DFT results

compound	space group	method	result
AgCuZnGeTe4	I-4, no. 82	HSE06 hybrid DFT	theoretical minimum direct band gap 1.01 eV; theoretical Eg^SOC 0.74 eV
CdZnS2	P-4m2, no. 115	r2SCAN meta-GGA	r2SCAN-calculated ε_inf 5.49